Task: estimate the r2SCAN + SOC result for hexagonal Al5C3N (No. 186) (remark: The undoped crystal's own electrons and holes change the coefficient by 10 μV/K or more up to 10¹⁸ per cm³ at 900 K, and the second set's often at heavier doping and lower temperature too. Those values hang on the gap, and on giving electrons and holes the same relaxation time. r2SCAN usually makes a gap too narrow. HSE06 gives these bands a gap of 1.62 eV).
Answer: intrinsic S at T = 600 K (DOS scattering model) -938 μV/K and intrinsic S at T = 900 K (DOS scattering model) -629 μV/K

Task: estimate the r2SCAN + SOC result for mobile holes (h⁺) in orthorhombic lanthanum scandate.
Answer: Seebeck coefficient (1e+18 cm⁻³ doping, 300 K) 692 μV/K, Seebeck coefficient (1e+19 cm⁻³ doping, 300 K) 495 μV/K, Seebeck coefficient (1e+20 cm⁻³ doping, 300 K) 303 μV/K and Seebeck coefficient (1e+21 cm⁻³ doping, 300 K) 139 μV/K

Q: What does HSE06 + SOC give for n-type conduction in diopside (calcium magnesium metasilicate) (No. 15)?
A: The Seebeck coefficient (1e+18 cm⁻³ doping, 900 K) is -532 μV/K, the Seebeck coefficient (1e+19 cm⁻³ doping, 900 K) is -336 μV/K and the Seebeck coefficient (1e+20 cm⁻³ doping, 900 K) is -154 μV/K.

Q: What does DFT (r2SCAN) give for BaTi2O5 (Pnma)?
A: The F_vib including zero-point energy at 50 K is 66 meV/atom, the F_vib including zero-point energy at 100 K is 65 meV/atom, the F_vib including zero-point energy at 200 K is 55 meV/atom, the F_vib including zero-point energy at 298 K is 38 meV/atom, the F_vib including zero-point energy at 600 K is -50 meV/atom and the F_vib including zero-point energy at 1000 K is -223 meV/atom.